First-principles data

[SevenNet-l3i5 (machine-learned potential)] MoTaSe4 (P-6m2) (remark: doubtful: it includes the strain energy of another functional's geometry): ΔE_f = -0.73 eV atom⁻¹